the 180° domain wall on (010) in polar orthorhombic (Pca21) HfO2 (with the tetragonal pattern reversed and the polar layers in register, which is locally Pbca, strained across the polar axis by 0% along a and -1.5% along b) was studied in r²SCAN+rVV10 (remark: not checked against measurements), where its DW energy equals -56.9 mJ/m², its coherent wall-motion barrier per step with O passing through the cation plane equals 216.5 mJ/m², its ΔP across the wall, with O crossing the cation plane equals 134.9 μC cm⁻² and its normal expansion at the domain wall, δ_⊥ equals -4 pm.